DFT results

## CoIr2Si6 (space group P-3m1)
PBEsol results
average volume per atom: 14 Å3/atom

## tripotassium arsenide (space group P63/mmc, #194), cell parameters taken from K3P
r2SCAN results
computed Eg: 0.6 eV

## In2BiSbSe4 (space group P2/m, #10), +0.8% (001) biaxial strain
r2SCAN results
computed Eg: 0.0 eV

## HgPtCl6 (space group C2/m, #12), +1.5% uniaxial deformation along [001]
r²SCAN+D3(BJ) results
average volume per atom: 25 Å3/atom

## In3GaAlSb5 (space group R3m, #160)
PBEsol results
compression modulus: 46 GPa

## Ga2AlPSb2 (space group P3m1, #156), +2% (10-10) biaxial strain
PET-OMat-S (machine-learned potential) results
remark: without LO-TO splitting
highest Γ-point phonon frequency: 318 1/cm

## AgLi2LaP2 (space group P-3m1, #164), cell parameters taken from NaLi2LaP2
HSE06 results
computed Eg: 0.9 eV

## K2ScRuO6 (space group Fm-3m, #225), cell parameters taken from K2LaRuO6
PBEsol results
DOS near EF (about ±0.2 eV): 0.484 states/eV per atom

## MnNi3Ga2 (space group P-3m1, #164), -0.75% (0001) biaxial strain
HSE06 results
remark: doubtful
strain energy per atom: 1.274 meV/atom
mean in-plane normal stress in the tension-positive convention: -2.344 GPa

## TiZn2Si (space group P4/mmm, #123)
r2SCAN results
a: 3.758 Å
lattice parameter c: 3.971 Å
volumetric mass density: 6.121 g/cm3
average nearest-neighbor distance: 2.657 Å
minimum first-shell coordination distance d_min of Si: 2.657 Å
d_max from Si to its first coordination shell: 2.734 Å

## RbYSeTe (space group R3m, #160)
PBEsol results
conduction-band effective mass: 0.48 m_e

## Hg2Zn2SeS3 (space group C2, #5)
PBEsol results
ΔEf: -0.5 eV per atom

## MgGa2Se2Te2 (space group P1, #1)
PBEsol results
conduction-band effective mass: 0.16 m_e

## KCaSb (space group P63/mmc, #194)
PBEsol results
ΔEf: -0.7 eV per atom

## HfCoZn (space group Cmcm, #63), +0.75% uniaxial deformation along [100]
HSE12s+SOC results
average volume per atom: 16 Å3/atom

## Ni3Si (space group I4/mmm)
r2SCAN results
computed Eg: 0.0 eV
measured: Ni3Si (Pm-3m): band gap 0 eV (metallic, no gap)

## Sr2RhAl (space group R3m)
r²SCAN+D3(BJ)-ATM+SOC results
DOS near EF (about ±0.2 eV): 0.636 states/eV per atom
⟨vF⟩: 4.124 10⁵ m/s

## TiV2C2 (space group R-3m, #166)
PET-MAD-S 1.6 (machine-learned potential) results
lowest Γ-point phonon frequency excluding acoustic modes (imaginary reported as negative): 142.5 1/cm

## SnSiP2 (space group I-42d, #122)
PET-OMAD-S (machine-learned potential) results
ΔEf: 0.0 eV per atom

## HfSnSi2O8 (space group I-4m2, #119)
PET-OMat-S (machine-learned potential) results
lowest Γ-point phonon frequency excluding acoustic modes (imaginary reported as negative): 143.1 1/cm
lattice thermal conductivity (κxx + κyy + κzz)/3 at 300 K: 9.999 W/(m K)
κL perpendicular to c at 300 K: 9.624 W/(m K)
c-axis phonon thermal conductivity κph at T = 300 K: 10.75 W/(m K)
average lattice thermal conductivity of the isotopically pure crystal at 300 K: 10.07 W/(m K)

## WPd2 (space group Immm), +3% biaxial strain in the (001) plane
optB88-vdW results
lowest Γ-point phonon frequency excluding acoustic modes (imaginary reported as negative): 92.37 1/cm

## BaRuP (space group P4/nmm)
MACE-MPA-0 (machine-learned potential) results
c44: 2.65 GPa
Poisson's ratio (Hill): 0.290

## CaCuF6 (space group R-3), +0.8% biaxial strain in the (0001) plane
PBEsol results
average volume per atom: 13 Å3/atom

## InTaO4 (space group C2/m), +0.75% uniaxial strain along [010]
r2SCAN results
a: 13.20 Å
cell parameter along the b axis: 3.918 Å
lattice parameter c: 6.941 Å
volumetric mass density: 6.973 g/cm3
average nearest-neighbor distance: 1.948 Å
minimum first-shell coordination distance d_min of Ta: 1.813 Å